DFT results

At the hybrid DFT (HSE06) level, Li3BiS3 (Pmn21) shows a computed Eg of 1.35 eV.
At the PBEsol+DMFT at 600 K with a fixed double counting, paramagnetic level, antiperovskite Fe3PtN (double counting: fixed, kelvin: 600) shows a computed paramagnetic-phase band gap from dynamical mean-field theory of 0.0 eV, a m*/m_band (DMFT) of 4.4, a linear specific-heat coefficient γ (DMFT, per f.u.) of 92.9 mJ/(mol K²), a largest dynamically screened local magnetic moment along a single axis in the paramagnetic phase (DMFT) of 2.0 μ_B and a largest unscreened (instantaneous) local moment along one axis within DMFT of 2.51 μ_B.
According to DFT (PBEsol), CsCl-type LuPd (Pm-3m) has a lowest principal resistivity ρ_min at room temperature (phonon scattering only) of 8.10 uOhm cm, a maximum-to-minimum directional resistivity ratio of 1.00, a ρph(77 K) from Ziman's resistivity formula of 1.76 uOhm cm, a phonon-limited TCR at room temperature of 0.34 % per K, a Drude relaxation time at room temperature of 12.4 fs and a DFT-PBEsol intraband plasma frequency of 6.98 eV.
According to DFT (r2SCAN), PbLaO2Cl (C2/m) has an E_form of -2.58 eV/atom.